DFT results

* Ta₄Ir₅Sb₅ [I4̄]: hybrid DFT (HSE06) computed energy gap 1.56 eV
* CaLaSb4 [Cmmm]: r2SCAN+rVV10 ω_p 5.67 eV, rms Fermi velocity ⟨v_F²⟩^(1/2) 11.9 ×10⁵ m/s, λ × ρ_0 19.2 ×10⁻¹⁶ Ω m², ω_p,min 1.44 eV, largest principal value of ω_p 7.56 eV, ρ_0λ along the best axis 11.5 ×10⁻¹⁶ Ω m²